r2SCAN gives a neutral missing zirconium atom (v_Zr) in ScZrIrAg (space group No. 216) (32-atom cell, μi = μi(pure element)) a ΔEf of 1.03 eV.